Simulation summary

Crystal & Symmetry & System & experiment & Functional & Remark & Result \\
\hline
monoclinic ZrO2 & P21/c & (001) surface, 7.8 Å film & ZrO2 (monoclinic, P21/c): mean surface energy 2.9 J/m² (surface enthalpy, hydrated surface, averaged over facets, calorimetry on nanoparticles) & PBEsol & - & γ_surf 1.45 J/m² \\
(110)-oriented HfTaC2 surface & P4/mmm & 9.1 Å film & - & PBE & - & DOS within ~0.2 eV of E_F 0.224 states/eV per atom \\
BiSbSeTe2 & R3m & sheet, 1 layer & - & HSEsol & - & calculated VBM–CBM gap 1.11 eV \\
Na3LiF4 & Pm-3m & - & - & PBE & doubtful: the cell and its end members may not have kept one structure & formation energy referenced to the Fm-3m phases of LiF and NaF 50.84 meV atom⁻¹ \\
W2TiMoSi8 & P-1 & - & - & PBE & - & mass density 7.400 g/cm^3; nearest-neighbor distance averaged over all atoms 2.623 Å; unit-cell parameter a 4.575 Å; unit-cell parameter b 6.456 Å; c-axis length 6.472 Å; average distance between Mo and its 10 nearest neighbours 2.637 Å \\
Sn2S3Se & P21/m & - & - & r²SCAN+D3(BJ) & - & average interlayer distance d 6.055 Å \\
Mn3Ge & Pm-3m & (111) surface, 8.3 Å film & - & PBEsol & - & DOS within ~0.2 eV of E_F 1.284 states/eV per atom; near-E_F spin polarization 9.09 %; largest on-site spin moment 2.139 Bohr magnetons \\
CuZnO2 & P3m1 & neutral Li interstitial, 36-atom cell, from the pure elements & - & PBEsol & - & energy of formation -1.89 eV \\
Ge2BiSbTe5 & Cm & (010) surface, 9.3 Å film & - & HSE06 & doubtful: the k-mesh, or the interpolation on it, may be too coarse & calculated E_g (direct) 0.452 eV \\
Al2SeS & P63mc & nanosheet, 3 layers & - & r²SCAN+rVV10 & doubtful & m_e* 0.51 m₀ \\
Sn4As3 & R-3m & Cd substituting for Sn (3-fold site), 1 in 16 & - & PET-OMat-S (machine-learned potential) & - & energy of substitution 0.31 eV \\
BiSb3Te6 & Cm & neutral Bi-on-Te antisite (site 2 of 6), 30-atom cell & - & PBE+D3(BJ) & - & average outward relaxation of the first-neighbor shell around the defect -0.040 Å; largest atomic shift in the host crystal 0.078 Å \\